{"compound": "LiSrP", "space_group": "P63/mmc", "method": "r²SCAN+rVV10", "D_calc [g/cm³]": 3.16, "formation energy ΔEcp relative to the most competing phases [meV per atom]": -71, "E_coh [eV/atom]": 3.54}
{"compound": "Zn2SeO3Cl2", "space_group": "P21/c, #14", "method": "r²SCAN+rVV10", "D_calc [g/cm³]": 3.76, "formation energy ΔEcp relative to the most competing phases [meV per atom]": 1, "E_coh [eV/atom]": 3.46, "measured": "Zn2SeO3Cl2 (sophiite, Pccn): density = 3.64 g/cm³ (from X-ray cell)"}
{"compound": "Pt3Zr2LiAs3", "space_group": "Imm2, #44", "method": "r²SCAN+rVV10", "D_calc [g/cm³]": 9.78, "E_coh [eV/atom]": 5.52, "N(EF) [per eV per atom]": 0.002}
{"compound": "RuPo2", "space_group": "Pnnm, #58", "method": "DFT-r2SCAN", "D_calc [g/cm³]": 11.07, "formation energy ΔEcp relative to the most competing phases [meV per atom]": -38, "E_coh [eV/atom]": 3.60}
{"compound": "Li2BiSBr3", "space_group": "P3m1", "method": "r²SCAN+D4", "D_calc [g/cm³]": 4.35}
{"compound": "Rb2ZrF6", "space_group": "P-3m1", "method": "DFT-r2SCAN", "D_calc [g/cm³]": 4.03, "formation energy ΔEcp relative to the most competing phases [meV per atom]": -12, "E_coh [eV/atom]": 5.06}
{"compound": "AlThSm2C", "space_group": "P42/mmc, #131", "method": "DFT-r2SCAN", "D_calc [g/cm³]": 7.46, "formation energy ΔEcp relative to the most competing phases [meV per atom]": 13, "N(EF) [per eV per atom]": 0.40}
{"compound": "ThAu2P2", "space_group": "I41/amd", "method": "DFT-r2SCAN", "D_calc [g/cm³]": 10.39, "formation energy ΔEcp relative to the most competing phases [meV per atom]": 76, "E_coh [eV/atom]": 4.64, "N(EF) [per eV per atom]": 0.01}
{"compound": "Ca(OH)F", "space_group": "P213", "method": "DFT-r2SCAN", "D_calc [g/cm³]": 2.75, "formation energy ΔEcp relative to the most competing phases [meV per atom]": 31, "E_coh [eV/atom]": 4.86}
{"compound": "K2NaAlAs2", "space_group": "Ibam", "method": "r²SCAN+rVV10", "D_calc [g/cm³]": 2.89, "formation energy ΔEcp relative to the most competing phases [meV per atom]": -64, "E_coh [eV/atom]": 2.87, "measured": "density = 2.85 g/cm³ (orthorhombic, X-ray density)"}
{"compound": "CdSb2Br2", "space_group": "R-3m, #166", "system": "no spin", "method": "rev-vdW-DF2", "D_calc [g/cm³]": 5.28}
{"compound": "BiPO4", "space_group": "P21/m, #11", "method": "r²SCAN+rVV10", "D_calc [g/cm³]": 6.34, "formation energy ΔEcp relative to the most competing phases [meV per atom]": 10, "E_coh [eV/atom]": 5.06, "measured": "density = 6.323 g/cm³"}